tetragonal ordered Zr0.5Ti0.5Ir in P4/mmm; DFT-r2SCAN; interband part of Im ε(ω) at a photon energy of 0.5 eV 16; interband part of Im ε(ω) at a photon energy of 0.75 eV 20; interband part of Im ε(ω) at a photon energy of 1 eV 21; interband part of Im ε(ω) at a photon energy of 1.25 eV 24; interband part of Im ε(ω) at a photon energy of 1.5 eV 27; interband part of Im ε(ω) at a photon energy of 2 eV 29
monoclinic C2 Ca2 Ni1 in C2/c; DFT-r2SCAN; elastic stiffness constant C44 7.8 GPa; elastic stiffness constant C55 94.1 GPa; elastic stiffness constant C66 30.1 GPa; elastic stiffness constant C15 77.1 GPa; elastic stiffness constant C25 -14.0 GPa; elastic stiffness constant C35 27.3 GPa
trigonal Ag1 Br6 Mn1 Na1 in P312; r2SCAN+U+rVV10; electron effective mass m* 4.60 mₑ
Tl2HgBr8 in C2/m; r2SCAN+rVV10; electron effective mass m* 0.39 mₑ